First-principles data

At the r²SCAN level, a hexagonal IrPd5(11-20) slab (P-6m2) (6.8-Å-thick slab) shows a work function Φ of 4.78 eV.
At the r2SCAN+SOC level, an orthorhombic GeTi3(110) slab (Cmcm) (10.0-Å-thick slab) shows a work function Φ of 3.53 eV.
According to HSE06+D3(BJ), a sheet of V2CS2 (P-3m1) (3 layers) has a work function Φ of 5.57 eV.
According to MS1, a (10-10) surface slab of Nb3Pt2Ti4 (film thickness ~8 Å, plane indexed on the ordered lattice, Au replacing the outermost Pt atoms) has a work function Φ of 3.93 eV.
At the PBEsol level, a tetragonal CuMg6Zn(100) slab (I4/mmm) (8.8-Å-thick slab) shows a work function Φ of 3.85 eV.
According to EV93, a hexagonal CoGa3Zr2(10-10) slab (P63/mmc) (9.0-Å-thick slab) has a work function Φ of 3.23 eV.
At the PBEsol level, the (010) surface of HfNbTi2C4 (Cm) (4.7 Å film) shows a work function Φ of 3.93 eV.
At the r²SCAN level, the (100) surface of Rh5Ge3 (Pbam) (5.4 Å film) shows a work function Φ of 4.55 eV.
At the PBEsol level, a monoclinic Co2Sc3Si4(010) slab (C2/m) (5.8-Å-thick slab) shows a work function Φ of 4.24 eV.
According to rev-vdW-DF2, the (110) surface of AuAg (Pmma) (12.2 Å film) has a work function Φ of 4.95 eV.
According to HSE06, the (110) surface of BaAg2Sb2 (P4/nmm) (9.5 Å film) has a work function Φ of 4.13 eV.
At the AM05 level, a monoclinic aluminum arsenate(100) slab (P21) (8.9-Å-thick slab) (remark: doubtful: a missing or small moment may come from starting with too little spin, or none) shows a work function Φ of 7.16 eV.
At the MS0 level, the (110) surface of Sc5RhAu4 (P4/mmm) (9.4 Å film) shows a work function Φ of 3.70 eV.
According to PBEsol, a tetragonal Al5Pt4Rh(110) slab (P4/m) (19.1-Å-thick slab) has a work function Φ of 4.53 eV.
According to LDA, a cubic BiRu2Sc(110) slab (Fm-3m) (9.1-Å-thick slab) has a work function Φ of 4.03 eV.
According to WC, a (100) film of PdZrAs2 (about 8 Å thick (on the ordered crystal's own axes), with Pt for the outermost Pd) has a work function Φ of 4.53 eV.
At the r²SCAN level, a tetragonal OSbYZn(100) slab (P4/nmm) (6.1-Å-thick slab) (remark: doubtful) shows a work function Φ of 3.13 eV.
At the PBEsol level, a trigonal NbTa2(10-10) slab (P-3m1) (12.0-Å-thick slab) shows a work function Φ of 3.93 eV.
According to LDA, a rhombohedral C3V4(11-20) slab (R-3m) (4.3-Å-thick slab) has a work function Φ of 4.02 eV.
According to r²SCAN, a tetragonal AgAuMn(110) slab (I4mm) (9.4-Å-thick slab) has a work function Φ of 4.43 eV.
At the HISS level, a cubic LiNi2Si(110) slab (Fm-3m) (3.9-Å-thick slab) shows a work function Φ of 3.90 eV.
According to optB88-vdW, an orthorhombic AuGa6Ru5(001) slab (Immm) (6.4-Å-thick slab) has a work function Φ of 4.79 eV.
At the HSE06 level, a hexagonal AsLa2Pd2Si(11-20) slab (P-6m2) (4.3-Å-thick slab) shows a work function Φ of 3.65 eV.
At the WC level, a hexagonal CoMoRu2(11-20) slab (P-6m2) (6.7-Å-thick slab) shows a work function Φ of 4.00 eV.